Calculated properties

orthorhombic Pb2ScVO6 (space group Amm2) by PBEsol => density ρ 7.500 g/cm3, avg. NN distance rNN 1.949 Å, lattice parameter a 7.556 Å, b-axis length 5.849 Å, lattice parameter c 6.075 Å, mean distance between the vanadium site and the 4 closest atoms 1.741 Å
hexagonal MoReTe4 (space group P-6m2) by rev-vdW-DF2 => density ρ 8.602 g/cm3, avg. NN distance rNN 2.719 Å, lattice parameter a 3.588 Å, lattice parameter c 13.72 Å, mean distance between the tellurium site and the 3 closest atoms 2.719 Å
monoclinic Al8Se7S (space group Cm) by PBE+D3(BJ) => density ρ 3.443 g/cm3, avg. NN distance rNN 2.426 Å, lattice parameter a 33.07 Å, b-axis length 3.709 Å, lattice parameter c 6.420 Å, lattice parameter β (conventional cell) 101.2 °
Co2SiWO7 (space group Cm) by PBEsol => density ρ 5.589 g/cm3, avg. NN distance rNN 1.763 Å, lattice parameter a 6.297 Å, b-axis length 8.490 Å, lattice parameter c 5.010 Å, lattice parameter β (conventional cell) 101.4 °